Simulation summary

β-TeO2 [Pbca] by r2SCAN+rVV10 -> magnetic moment per atom 0.00 μ_B/atom
LiAgGeO$_{2}$ [P2$_{1}$/c, #14] by r2SCAN -> mean atomic volume 13.5 Å³/atom
Ga$_{3}$Te$_{2}$ [P-3m1, #164] by r2SCAN+rVV10 -> ρ 5.47 g/cm³, formation energy ΔE$_{cp}$ relative to the most competing phases 22 meV atom⁻¹, E$_{coh}$ per atom 3.13 eV atom⁻¹, DOS at the Fermi level 0.08 per eV per atom
Ag$_{2}$GaBO$_{4}$ [P2$_{1}$/c, #14] by r2SCAN -> mean atomic volume 11.2 Å³/atom
Fe6CN3 [P1] by r2SCAN -> compression modulus 138 GPa
CrGe$_{4}$ [Im-3m, #229] by r2SCAN -> heat of formation 0.28 eV atom⁻¹
PtGa$_{2}$S$_{4}$ [C2/m, #12], NM calculation by r2SCAN+rVV10 -> mean atomic volume 20.3 Å³/atom
AcFe5P3 [Cmcm] by r2SCAN -> mean atomic volume 14.9 Å³/atom